Computed values

## Ta3Cu4 (I4/mmm)
LDA results
near-Fermi-level density of states (DOS, window half-width ≈ 0.2 eV): 0.698 states/eV per atom

## Sc$_3$S$_2$ (R$\bar{3}$m), -4.5% biaxial strain in the (10-10) plane
PET-OMAD-S (machine-learned potential) results
E$_{strained}$ − E$_{unstrained}$: 37.82 meV atom⁻¹
mean biaxial stress (tension positive): -7.448 GPa